| formula | symmetry | method | result | experiment |
|---|---|---|---|---|
| rhombohedral Sb2Se3 | R-3m | optB86b-vdW | crystallographic density D_x 5.89 g/cm³; energy relative to competing phases -42 meV atom⁻¹ | Sb2Se3 (orthorhombic, Pnma): density 5.81 g/cm³ |
| Sn₈Zn₇HgAs₁₆ | I4̄ | HSEsol | crystallographic density D_x 5.82 g/cm³; energy relative to competing phases 2 meV atom⁻¹ | - |
| thorium sesquiselenide | Pnma | DFT-r2SCAN | crystallographic density D_x 8.79 g/cm³; energy relative to competing phases -12 meV atom⁻¹; cohesive energy E_c 5.85 eV/atom; D(E_F) 0.47 per eV per atom | - |
| Mo₈Sc₇FeBa₁₆O₄₈ | I4/mmm | r2SCANh | crystallographic density D_x 6.26 g/cm³; energy relative to competing phases 0 meV atom⁻¹ | - |
| AlGa₂InO₆ | P2₁/m | DFT-r2SCAN | crystallographic density D_x 5.66 g/cm³; energy relative to competing phases 30 meV atom⁻¹; cohesive energy E_c 5.15 eV/atom | - |
| zinc-blende gallium antimonide | - | r2SCAN+rVV10 | crystallographic density D_x 5.59 g/cm³; energy relative to competing phases -206 meV atom⁻¹; cohesive energy E_c 3.12 eV/atom | density 5.6 g/cm³, cohesive energy 134 kcal/mol |
| NaLi2In6 | Immm | DFT-r2SCAN | crystallographic density D_x 5.58 g/cm³; energy relative to competing phases 19 meV atom⁻¹; cohesive energy E_c 2.32 eV/atom; D(E_F) 0.25 per eV per atom | - |
| Li4Sr3Ge2N6 | C2/m | DFT-r2SCAN | crystallographic density D_x 4.46 g/cm³; energy relative to competing phases -14 meV atom⁻¹; cohesive energy E_c 3.94 eV/atom | - |
| ScTi2Al5 | I4/mmm | DFT-r2SCAN | crystallographic density D_x 3.44 g/cm³; energy relative to competing phases 22 meV atom⁻¹; cohesive energy E_c 4.38 eV/atom; D(E_F) 0.54 per eV per atom | - |
| W₇Zr₂₄FeN₄₈ | Cm | DFT-r2SCAN | crystallographic density D_x 7.02 g/cm³; cohesive energy E_c 6.71 eV/atom | - |
| RhGeTe | Pbca | r2SCAN+rVV10 | crystallographic density D_x 8.55 g/cm³; energy relative to competing phases -60 meV atom⁻¹; cohesive energy E_c 4.66 eV/atom | - |
| M-type yttrium tantalate | - | DFT-r2SCAN | crystallographic density D_x 7.54 g/cm³; energy relative to competing phases -62 meV atom⁻¹; cohesive energy E_c 7.47 eV/atom | YTaO4 (phase not stated): density 7.5 g/cm³ (Nb-activated phosphor) |
| TaW3 | Fm-3m | r2SCAN+rVV10 | crystallographic density D_x 18.79 g/cm³; energy relative to competing phases 6 meV atom⁻¹; cohesive energy E_c 8.47 eV/atom; D(E_F) 0.40 per eV per atom | - |
| Li2CoW2O8 | P-1 | r2SCAN+U | crystallographic density D_x 6.95 g/cm³; energy relative to competing phases -9 meV atom⁻¹ | - |
| SnTi₁₂Sb₃ | Pmmm | DFT-r2SCAN | crystallographic density D_x 6.12 g/cm³; energy relative to competing phases 3 meV atom⁻¹; cohesive energy E_c 4.61 eV/atom; D(E_F) 0.86 per eV per atom | - |
| TiDySbO₆ | P312 | DFT-r2SCAN | crystallographic density D_x 6.33 g/cm³; energy relative to competing phases 24 meV atom⁻¹ | - |
| LBO (lithium triborate) | - | DFT-r2SCAN | crystallographic density D_x 2.48 g/cm³; energy relative to competing phases -2 meV atom⁻¹; cohesive energy E_c 6.40 eV/atom | density 2.47 g/cm³ (single crystal) |
| Bi4Ge5IrO18 | Pm | DFT-r2SCAN | crystallographic density D_x 6.73 g/cm³; cohesive energy E_c 4.54 eV/atom | - |
| HfTaN2 | P4/mmm | r2SCAN+rVV10 | crystallographic density D_x 14.62 g/cm³; energy relative to competing phases 214 meV atom⁻¹; cohesive energy E_c 7.66 eV/atom; D(E_F) 0.38 per eV per atom | - |
| CaRa₃O₄ | C2/m | DFT-r2SCAN | crystallographic density D_x 7.75 g/cm³; energy relative to competing phases 100 meV atom⁻¹; cohesive energy E_c 4.83 eV/atom | - |
| ScSe3 | Cmcm | optB86b-vdW | crystallographic density D_x 5.54 g/cm³; energy relative to competing phases 34 meV atom⁻¹; D(E_F) 0.19 per eV per atom | - |
| CsCl-type cobalt aluminide | - | DFT-r2SCAN | crystallographic density D_x 6.27 g/cm³; cohesive energy E_c 4.70 eV/atom; D(E_F) 0.182 per eV per atom | density 6.14 g/cm³ (B2, from lattice parameters) |
| monoclinic Cu₂SiS₃ | - | r2SCAN+rVV10 | crystallographic density D_x 4.05 g/cm³; energy relative to competing phases 3 meV atom⁻¹; cohesive energy E_c 4.27 eV/atom | density 3.63 g/cm³ (low-temperature) |
| Zr6Co23 | Fm-3m | r2SCAN+rVV10 | crystallographic density D_x 8.44 g/cm³; energy relative to competing phases -40 meV atom⁻¹; cohesive energy E_c 5.39 eV/atom; D(E_F) 0.68 per eV per atom | - |